compound & space group & system & theory & remark & result \\
\hline
tetragonal HfO2 & - & interstitial Fe (Fe_{i}) & r²SCAN with HSE06 band edges & a lower state may be missing; such peaks were too low in GaN & emission peak if radiative (electron capture at charge +3) 2.53 eV \\
the reaction Si2H6* → 2 SiH3* on Mo(110) precovered with 3.6 Br per nm² & - & 1.12 nm² cell & rev-vdW-DF2 & this method missed its lab check on clean surfaces' barriers; only an estimate, as no saddle converged; further bonds break past the saddle; the top lies below the separated reactants or products & energy of the transition state relative to the gas-phase reactant -2.05 eV \\
diamond (C) & - & interstitial N (N_{i}), charge 0, spin 1/2, about C2v symmetry, nucleus: C with 4 C at 1.56 to 1.60 Å, 2.54 Å from the atom with the most spin, mean of 2 alike & r²SCAN on HSE06 geometries & in a test radical the isotropic part was over 25% off the all-electron value & isotropic ¹³C hyperfine coupling a 10.2 MHz; axial ¹³C hyperfine coupling b (A∥ = a + 2b) 0.94 MHz \\
hydrogenated a-SiCN containing 39 atom % H (Si36N22C28H54 supercell) & - & one Kr atom, lowest-energy site in one cell, centered 2.71 Å from the nearest atom of the pristine glass, shortest contact Kr–H 2.75 Å & r²SCAN+rVV10 & not checked against measurements; the glass is a bond-switching model & solution energy (from the free gas, negative if bound) -0.26 eV; zero-point correction to the solution energy 0.01 eV \\
low-density a-InGaZnO4 (ρ = 4.75 g/cm³) & - & O atom (bonded to 4 In; 2.64 Å from the defect) at an O vacancy (charge 0; the missing O was bonded to 3 In; nearest metals In at 1.9 Å, In at 2.1 Å, In at 2.4 Å, Ga at 3.3 Å and Ga at 3.6 Å) & DFT (r2SCAN) & not checked against measurements; a learned potential made the glass; with the core hole its sign may differ & initial-state O 1s binding-energy shift (relative to its element's mean in the defect-free film) 0.45 eV; initial-state O 1s binding-energy shift (relative to the same atom without the defect) 0.54 eV \\
compacted amorphous SiO2 & - & one NH3 molecule, at the bottleneck of one simulation cell, within a ring of 10 Si and 10 O, centered 1.52 Å from the nearest atom of the unperturbed glass, shortest contact H···O 1.79 Å & transition-state theory on r²SCAN+rVV10 & not checked against measurements; the glass is a bond-switching model; one of the path's saddles is unconfirmed, so the barrier may be too low; a lower path may be missing; uncertain by an order of magnitude or more; a real film may be far more permeable & log10 of the permeability in mol/(m s Pa) (that cell's, dilute gas, 200 °C) -27.7; log10 of the permeability in mol/(m s Pa) (that cell's, dilute gas, 400 °C) -24.3; log10 of the permeability in mol/(m s Pa) (that cell's, dilute gas, 900 °C) -20.7 \\
alpha-Al2O3 & - & H–Cl defect pair (H_{i}–Cl_{O}), charge +2, C1 symmetry, local vibrational mode: the 2nd highest of 3, a bend or wag of H across its bond to O & DFT (r2SCAN) & - & share of the mode's kinetic energy (on the defect's H) 0.94; share of the mode's kinetic energy (on an O 0.99 Å from the defect's H) 0.04; angle of the motion from the c axis (for the defect's H) 57 degrees \\
reaction Zn(Me-amd)(C2H5)* → Zn(C2H5)* + Me-amd* on Ir(111) & - & Me-amd: N,N'-dimethylacetamidinate & rev-vdW-DF2 & this method missed its lab check; no saddle was found on the path & energy of the proposed path's top above the adsorbed reactant 0.09 eV; energy of the proposed path's top relative to the gas-phase reactant -2.97 eV \\
the gas-phase dissociative ionization e⁻ + VMe → V⁺ + CH3 + 2 e⁻ & - & - & PBE0-D3(BJ)//ωB97X-D3(BJ) & not checked against measurements & thermochemical threshold energy at 0 K 9.00 eV \\
individual Ru adatom on a one-atom-thick Mo overlayer lattice-matched to its Ru(0001) substrate & - & - & r²SCAN+rVV10 & this method missed its lab check on metal adatoms; the added element's arrangement is assumed & adsorption energy from the free atom (negative if bound) -6.308 eV \\
the reaction CHNH2* → CNH2* + H* on Si-terminated NiSi2(111) & - & - & optB88-vdW//rev-vdW-DF2 & the same calculation in rev-vdW-DF2 missed its lab check & activation barrier from the adsorbed reactant 1.50 eV \\
OZn & No. 186 & Cu on an interstitial site at the growth-type I1 stacking fault on (0001), defect charge of +1 & HSE06 on r²SCAN geometries & not checked against measurements & segregation energy (on the lowest site in the fault, negative if bound, from the side of the polar fault on which the guest's energy is lower) -0.229 eV \\
elementary step MoO2N* → MoO2* + N* over Mo/N-terminated β-Mo2N(001) & - & - & r²SCAN+rVV10//rev-vdW-DF2 & the same calculation in rev-vdW-DF2 missed its lab check & activation barrier from the adsorbed reactant 0.90 eV \\
Ge(100)-(2×1) with the dangling bond of each dimer atom saturated by H & - & loss peak (mostly the Ge-H stretch of GeH bonded to three Ge) in the infrared difference spectrum (after less before, reacting groups only, field normal to the surface, 20 cm-1 line width) of the step Ge-H* + HfCl4 → Ge-HfCl3* + HCl, simulation cell of 1.3 nm² & r²SCAN+rVV10 & not checked against measurements; this method's intensities are noisy on Si and Ge, and weak ones by twofold or more; the product may have lower forms & infrared intensity lost (per cell, as that of one line of the same height) 56 km/mol \\
bare AlN(10-10) & - & band of the Mo-O stretch of O bonded to Al and Mo (mixed with the Al-O stretch of O bonded to Al and Mo; one mode per cell) at the reacting site after the step MoO2Cl2 → MoO2Cl* + Cl*, simulation cell of 0.9 nm² & DFT (PBEsol) & the product may have lower forms & harmonic wavenumber 780 cm-1 \\
HfCl4 adsorbed on a free monolayer of MoS2, with one top S in 16 missing & - & coverage 0.72 per nm², intact & RPA@PBEsol//r²SCAN+rVV10 & not checked against measurements & adsorption energy (negative if bound) -0.47 eV \\
the aqueous cleavage of the Si-N bond of Si(NHSiH3)2(NH2)-NHSiH3 (a cluster model of silicon nitride) by HF & - & 3 further explicit waters, etchant at 1 mol/L, associative path & LC-ωPBE-D3(BJ)/SMD//B3LYP-D4 & this method missed its lab check; probably overstates the barrier, as another protonated group would leave first; ωB97M-V's Si-N barriers are far below those from measured etch rates & Gibbs energy barrier at 25 °C (largest rise from the reactants or any minimum reached first) 64.7 kJ/mol; log10 of the Eyring rate per bond in s⁻¹ (25 °C, 1 mol/L of etchant) 1.5 \\
Σ75 (7-51)[11-2] symmetric tilt grain boundary in fcc Cu & - & - & DFT (r2SCAN) & - & shortest Cu-Cu distance 2.36 Å \\
Si(100)-(2×1) bearing one H and one OH per dimer, with the OH groups lined up along one side of the row & - & etch step (*Si)2(*SiH)Si(OH) + HF(g) → (*Si)2(*SiH)SiF + H2O(g) (HF replacing OH), cell area 1.18 nm² & rev-vdW-DF2//r²SCAN+rVV10 & not checked against measurements & adsorption energy before reaction (negative if bound) -0.70 eV; reaction energy (from the separated reactants to the separated products) -0.33 eV; reaction energy (from the separated reactants to the adsorbed products, before desorption) -0.70 eV; desorption energy of the gaseous product 0.37 eV \\
reaction Ni(iPr-amd)2* + H* → Ni(iPr-amd)* + HiPr-amd* on Ni/Si-terminated NiSi(111) precovered with 2.6 H per nm² & - & 1.54 nm² cell, HiPr-amd: N,N'-diisopropylacetamidine, iPr-amd: N,N'-diisopropylacetamidinate & rev-vdW-DF2 & a lower path may have been missed & Ni-N distance in the transition state (breaking bond) 2.29 Å; N-H distance in the transition state (forming bond) 1.79 Å; magnitude of the transition state's imaginary frequency (rigid slab) 77 cm-1; net Bader charge on the adsorbate in the transition state -1.42 e \\
an isolated pair of neutral Ag and Te atoms & - & lowest electronic state found & scalar-relativistic r²SCAN & - & highest occupied orbital energy (0.8 Å apart) -1.61 eV; highest occupied orbital energy (0.9 Å apart) -1.56 eV; highest occupied orbital energy (1 Å apart) -4.15 eV; highest occupied orbital energy (1.1 Å apart) -5.86 eV; highest occupied orbital energy (1.2 Å apart) -6.11 eV; highest occupied orbital energy (1.3 Å apart) -5.79 eV \\
gaseous RuO2Br2 & - & name: dibromodioxoruthenium & r²SCAN-D4//ωB97X-D3(BJ) & - & electronic energy of the triplet relative to the singlet 0.17 eV \\
interstitial Ir in a-SiCN:H with 39 at.% H & - & charge state 0, averaged over the lowest-energy site in each cell & DD-PBE0 on r²SCAN geometries & not checked against measurements; the glass is a bond-switching model & solution energy (against a free Ir atom) -4.52 eV \\
polar dissociation of an isolated SiCl(NH2) molecule to Si(NH2)⁺ and Cl⁻ by electron impact & - & - & PBE0-D3(BJ)//ωB97X-D3(BJ) & not checked against measurements & thermochemical threshold energy at 0 K 7.90 eV \\
OH* adlayer on HfSi(210) (Si termination, b < c < a) & - & A = 1.07 nm² & r²SCAN+rVV10//rev-vdW-DF2 & not checked against measurements; the surface itself rearranges; at best metastable in rev-vdW-DF2 & mean formation energy per adsorbate (13.1 per nm², against H2O(g) and H2(g)) -1.01 eV; mean formation energy per adsorbate (15.0 per nm², against H2O(g) and H2(g)) -1.00 eV \\
the reaction Ta(CO)4* → Ta(CO)3* + CO* on N-terminated ε-TaN(10-11) & - & - & optB88-vdW//rev-vdW-DF2 & this method puts whole depositions too far uphill & reaction energy (each species adsorbed separately) -0.55 eV \\
bixbyite In2O3 & No. 206 & Ni at the In position (NiIn), In site type: 6 × O at mean 2.18 Å, spin polarization 0 μB at q = +1 and 1 μB at q = 0 & HISS + one-dimensional multiphonon theory with HSE06 coupling & a lower electronic state was found; the host also self-traps holes; other routes probably dominate; such values missed their lab check badly, and real capture can be far faster & direct multiphonon capture cross-section at 300 K (hole capture at charge 0) 2.8e-16 cm² \\
dissociation of adsorbed SiHI3 into SiI3* and H* on Si-terminated t-MoSi2(112) (tetragonal) & - & - & r²SCAN+rVV10//rev-vdW-DF2 & the same calculation in rev-vdW-DF2 missed its lab check; a pose with a barely broken bond is lower; further bonds break past the saddle & activation barrier from the adsorbed reactant 0.32 eV \\
one Zn atom on an ideal, vacancy-free GaS ML membrane (freestanding) & - & - & rev-vdW-DF2 on r²SCAN+rVV10 geometries & not checked against measurements & barrier to pass through the sheet from where it lands 2.27 eV \\
a free-standing (-201) film of 4 cation layers cut from β (C2/m) Ga2O3 & - & indexed on a 12.2 × 3.0 × 5.8 Å cell, bare & PBEsol on r²SCAN+rVV10 geometries & not checked against measurements; the film left that phase as it relaxed, and what it became depends on the search & excess energy per surface area (mean of both faces, relative to the crystal) 0.929 J/m²; energy relative to the bulk β (C2/m) phase 325.0 meV per cation; magnitude of the difference between its faces' vacuum levels 0.00 eV \\
CoCl2 surface with (10-14) orientation & - & reaction Co(PEt3)2* + 2 Cl* → Co vacancy + CoCl2(PEt3)2(g) at a top Co atom (originally bonded to 5 Cl), cell area 1.49 nm² & ωB97M-V//r²SCAN+rVV10 & not checked against measurements; another spin state is close in energy; crowded by its periodic images & desorption energy of the etch product 2.39 eV \\
SiMe3(OMe) adsorbed on Si0.5Ge0.5(100)-(2×1), with one H on each dimer atom & - & molecular adsorbate, areal density 0.82 nm⁻² & RPA+rSE@PBEsol//r²SCAN+rVV10 & not checked against measurements; one random arrangement of the alloy & adsorption energy (negative if bound) -0.39 eV \\